Calculated properties

According to r2SCAN meta-GGA, ε-triiron nitride (remark: without LO-TO splitting) has a highest optical phonon frequency at Γ of 569 cm^-1. According to DFT (PBEsol), CaSn2S3 (space group I4/mmm, no. 139) has a second-order elastic constant C44 of 17.70 GPa, a ν_VRH of 0.273, an isotropic aggregate VP of 4.852 km s⁻¹, a transverse wave speed cT in a polycrystalline solid of 2.711 km s⁻¹ and a Debye characteristic temperature from elastic data of 314.0 K. According to HSE06 hybrid DFT, WMnFeAl (space group F-43m, no. 216) has an isotropic aggregate VP of 6.907 km s⁻¹, a transverse wave speed cT in a polycrystalline solid of 4.130 km s⁻¹ and a Debye characteristic temperature from elastic data of 592.0 K. According to r2SCAN meta-GGA, D022 TaAl3 (space group I4/mmm) (+2% biaxial strain in the (001) plane, other dimensions held) has a frequency of the lowest Γ-point optical mode (negative values denote imaginary frequencies) of 157.4 cm^-1.